Computed values

## Zn4AgInY6 (space group No. 139)
WC results
remark: doubtful: it includes the strain energy of another functional's geometry
energy of mixing from Y3AgZn2 and Y3InZn2 in the P4/mmm structure: 8.670 meV/atom